GGA-PBEsol predicts that a lone Co atom adsorbed on Cl-covered Si(100)-2×1 (two Cl per dimer, one on each Si atom) (remark: the same calculation in r2SCAN+rVV10 missed its lab check on metal adatoms; it lies within the top layers, so is no ordinary adatom; functionals disagree on its spin) has an E_b of the adatom relative to the free atom (negative = bound) of -5.074 eV.

r2SCAN+rVV10 gives the reaction PhPO3H2 → C6H6O3P* + H* (by O-H scission; PhPO3H2 = phenylphosphonic acid) on a-Al2O3 with an OH site density of 7.2 sites/nm² (A = 1.11 nm² per cell) (remark: one patch of a glass that a learned potential made; other bonds change too; the slab has a lower form) a H–O separation at the saddle point for the bond that forms of 1.29 angstrom, an O–Al separation at the saddle point for the bond that forms of 1.87 angstrom, a d_TS(O–H) of the bond cleaved in the reaction of 1.17 angstrom and a minimum possible magnitude of the transition state's imaginary frequency of 492 cm^-1.

optB88-vdW//r2SCAN+rVV10 predicts that the reaction Ru(tmm)(CO)3 → Ru(tmm)(CO)3* (between the inhibitors; Ru(tmm)(CO)3 = tricarbonyl(trimethylenemethane)ruthenium) at a full inhibitor layer of trimethylamine (bound by NMe3 → C3H8N* + ½ H2; 3.2 per nm²), less one molecule per cell, on bare Ru(0001) (1.57 nm² cell) (remark: not checked against measurements; the top may be a constrained point on the way into the layer) has a transition-state energy relative to the separated reactants of -0.54 eV and a surface reaction barrier starting from the adsorbed state of 0.36 eV.

r²SCAN predicts that an O atom (bonded to 2 In and 2 Zn; 3.83 Å from the defect) at interstitial H (charge +1; as a hydroxyl; nearest metals In at 2.5 Å, Zn at 2.6 Å, In at 2.8 Å, In at 2.8 Å and Zn at 2.8 Å) in amorphous In-Ga-Zn oxide (In:Ga:Zn = 3:1:1) (remark: not checked against measurements; a learned potential made the glass; includes a lasting rearrangement of the glass; without the cell's charged background, about 0.2 eV higher per unit of positive charge; with the core hole its sign may differ) has an initial-state O 1s core-level binding energy shift relative to the O average in the defect-free film of -0.13 eV and an initial-state ΔBE(O 1s) vs. the same atom without the defect of 0.12 eV.

r2SCAN on r2SCAN+rVV10 geometries gives a Cl atom (bonded to C of the surface) of reacted Cl2 (split into CH3Cl (with CH3 from the slab, with no bond to the surface) and Cl (on Si)) on low-cristobalite SiO2(101) with surface Si–CH3 species at an areal density of 4.9 nm⁻² (surface coverage 0.61 nm⁻²) (remark: other products may be lower) a net Bader charge of the chlorine atom in the ground state of -0.31 e, a Cl Bader charge (core-hole state, incl. hole charge) of 0.27 e and a screening electrons gained by the adsorbate with the core hole (Bader count, which overstates charge transfer) of 0.43.

HSE06 (partly with r2SCAN force constants) + T-matrix and Boltzmann transport predicts that the point defect Y_B in cubic BAs (F-43m) (uncharged defect, yttrium relaxed away from the ideal site, effectively an interstitial with an adjacent vacancy) (remark: the same calculation in r2SCAN missed its lab check; from a small supercell, whose images affect the defect strongly) has a concentration of defects at which the phonon thermal conductivity at 300 K falls by 10% of 2.6e+17 cm⁻³ and a concentration of defects at which the phonon thermal conductivity at 300 K falls by 50% of 2.6e+18 cm⁻³.

ωB97M-V/SMD//B3LYP-D4 with no outer waters predicts that [Ga(NO3)(OH)(H2O)4]⁺ in aqueous solution (octahedral, singlet, ligand bound by 1 O; ligand, in any protonation state: nitrate) has a highest occupied MO energy of -10.935 eV, an ε_LUMO (orbital may be diffuse) of 0.318 eV, a continuum solvation energy of -397.3 kJ mol⁻¹ and an electric dipole moment μ (centre-of-mass origin) of 10.05 D.

PBEsol on r2SCAN geometries gives one impact of a neutral 14.3 eV Xe atom on Pt(111) without adsorbates (incident angle 45° (0° = normal), undeflected path 1.09 Å from one Pt and 1.00 Å from a second, both in the topmost layer, sample at 0 K, frame with the highest force on the projectile) (remark: not checked against measurements; one trajectory, not a mean) a potential energy with respect to the substrate at rest and the projectile at infinite separation of 5.54 eV.

PBE0-D3(BJ)//ωB97X-D3(BJ) gives gaseous In(allyl) (name: (allyl)indium) (remark: not checked against measurements) a vertical detachment energy (VDE) of the anion of 0.38 eV.

r2SCAN+rVV10 predicts that Pca2₁ HfO2 with Ca on 6.25% and Mo on 6.25% of the cation sites (0 GPa, Hf28Ca2Mo2O64 quasirandom supercell, single configuration) has a mean Born dynamical charge of Ca of 2.57 e, a mean Born dynamical charge of Hf of 5.25 e, a mean Born dynamical charge of Mo of 6.30 e and a mean Born dynamical charge of O of -2.57 e.

ωB97X-D3(BJ) predicts that gaseous BCl3(py)⁻ (doublet, anion of: trichloro(pyridine)boron) has a largest Cl–B–N bond angle of 112 °.

r2SCAN+rVV10 gives an unsupported 10-cation-layer HfO2 (112) slab cleaved from the tetragonal P42/nmc phase (indexed with a = 3.6 Å, b = 3.6 Å, c = 5.2 Å, no adsorbates) (remark: this method missed its lab check; the film left that phase as it relaxed, and what it became depends on the search) a cation interlayer relaxation Δd_1,2 vs. bulk (counted from the surface inward, top and bottom averaged) of -27.7 %, a cation interlayer relaxation Δd_2,3 vs. bulk (counted from the surface inward, top and bottom averaged) of 22.1 %, a cation interlayer relaxation Δd_3,4 vs. bulk (counted from the surface inward, top and bottom averaged) of -16.8 %, a cation interlayer relaxation Δd_4,5 vs. bulk (counted from the surface inward, top and bottom averaged) of 15.7 % and a cation interlayer relaxation Δd_5,6 vs. bulk (counted from the surface inward, top and bottom averaged) of -14.3 %.

B3LYP-D4/C-PCM with 12 explicit outer waters gives [AlCl(OH)(H2O)4]⁺ in aqueous solution (singlet octahedral complex) an average Al–Cl bond length of 2.419 angstrom, an average Al–O(hydroxide) bond length of 1.827 angstrom, a mean Al–O(H2O) bond length of 1.934 angstrom, a number of solute–outer water hydrogen bonds with the solute as donor of 8 and a number of HOH···solute hydrogen bonds from the outer waters of 5.

HSE predicts that substitutional N at the O site in low-density amorphous InGaZnO4 (ρ = 4.75 g/cm³) (average over sites) (remark: a learned potential made the glass; not checked against measurements, and a related check on crystals missed; the RPA puts such levels lower in energy) has a (+1/-1) defect level below the bottom of the conduction band of 0.97 eV.

r2SCAN+rVV10 predicts that a three-layer MoSe2/MoSe2/WSe2 van der Waals heterostructure in the AbA CaC AcA configuration (listed from the bottom up) (registry given bottom first, anions in caps, strained to a shared lattice constant a) (remark: not checked against measurements) has a CBM weight on layer 2 from the bottom of 61 % and a CBM weight on layer 3 from the bottom of 11 %.

r2SCAN+rVV10 gives an F atom (in F3W; bonded to W, and to Mo of the surface; one of 2 alike) of the adsorbed product of the step WF4* → WF3* + F* (earlier: WF6 dissociates at its bond to F, then the fragment gives F to the face) on bare Mo(110) (coverage 0.89 per nm²) (remark: the product may have lower forms) a d(F–W) of 1.99 angstrom, a distance from adsorbate F to the bonded surface Mo atom of 2.16 angstrom and a Δz above the uppermost heavy atom of the adsorbate-free surface of 2.2 angstrom.

one-shot HSE06 on r2SCAN+rVV10 orbitals and geometries predicts that an isolated slab with 12 metal-atom layers built from bulk P21/c ZrO2 in the (-101) orientation (nothing adsorbed on either face) (remark: not checked against measurements; the k-mesh can miss a band edge) has an electron affinity measured from the bulk E_C to the mean of the two surface vacuum levels of 1.96 eV.

binary-encounter-Bethe (BEB) theory on Hartree-Fock orbitals with an ωB97M-V threshold gives gaseous [GaBr3]2 (name: gallium tribromide dimer) (remark: not checked against measurements) an electron-impact TICS at 12 eV of 0.374 Å², an electron-impact TICS at 15 eV of 4.13 Å², an electron-impact TICS at 20 eV of 11.1 Å², an electron-impact TICS at 30 eV of 19.4 Å², an electron-impact TICS at 50 eV of 25.5 Å² and an electron-impact TICS at 70 eV of 26.3 Å².

GGA-PBEsol gives a 5-atom Sn cluster on bare MgO(100) (lowest form found, unreacted with the surface) (remark: the same calculation in r2SCAN+rVV10 missed its lab check) a binding energy per atom relative to isolated adatoms (positive = bound) of 1.52 eV, an energy required to detach a single atom from the cluster onto the bare surface as an isolated adatom of 1.64 eV and a splitting energy into 3-atom + 2-atom adsorbed clusters of 2.03 eV.

r2SCAN+rVV10 on rev-vdW-DF2 geometries predicts that an ordered monolayer of the thiol C7H8S (R-SH → RS* + ½ H2, R = benzyl) on clean Cu(111) single-crystal surface (coverage 3.64 molecules nm⁻², 1 per surface cell) (remark: this kind of calculation missed its lab check; without the metal adatoms that real thiolates bind; such changes were mostly too negative) has a Φ_coated − Φ_uncoated of -1.15 eV.

ωB97M-V/SMD//B3LYP-D4 predicts that the fifth transition state in the aqueous cleavage of the Ge-O bond of GeF3-OSiH3 (a cluster model of SiGe's oxide) by HF (3 further explicit waters, etchant at 1 mol/L, associative path; at this point: Ge-O breaks) has a Wiberg bond order between the central Ge and the leaving O of 0.05, a central Ge atomic charge (IAO) of 1.90 e and a leaving O atom charge (IAO) of -0.86 e.

GGA-PBEsol gives interstitial N at the coincidence interface of IrAl(110) with Ta-terminated WC-type TaN(0001) (one solute atom per 1.14 nm², matched at 9:16 surface cells, rotated by 5.9°, TaN strained by -0.4% and -4.2%) (remark: the same calculation in r2SCAN missed its lab check; an idealized interface, with no sites tried inside the TaN; the conductor would break within itself first) a Rice-Wang change in work of separation per solute atom, solute on the IrAl fracture surface (negative if embrittling) of 0.91 eV.

GGA-PBEsol gives (Y, Ta)-codoped t-ZrO2 (P42/nmc) with dopants on 3.12% and 3.12% of cation sites, respectively (0 GPa, Zr30YTaO64 quasirandom supercell, single configuration) (remark: the same calculation in r2SCAN+rVV10 missed its lab check; functionals disagree widely) a direction-averaged clamped-strain static permittivity of 58.8, a lowest principal static dielectric constant at constant strain of 20.5, an ε_2^S (static, ε_1^S ≤ ε_2^S ≤ ε_3^S, principal values) of 74.7 and a largest principal static ε_r at constant strain of 81.1.

PBE0-D3(BJ) on r2SCAN+rVV10 geometries gives one NO molecule in phosphosilicate glass (PSG) with P:Si = 1:8 (Si32P4O74 model) (diffusion bottleneck of a single cell, in an Si9P1O10 ring, centered 1.48 Å from the closest atom of the guest-free glass, closest contact d(N–O) = 2.53 Å) (remark: not checked against measurements; the glass is a bond-switching model; the search can miss sites where the gas takes an electron or reacts) an energy barrier for permeation from the gas phase to the highest saddle point on the most favourable path through the glass of 0.87 eV and a migration energy E_m (deepest site to the peak of the lowest-barrier path across the glass) of 1.20 eV.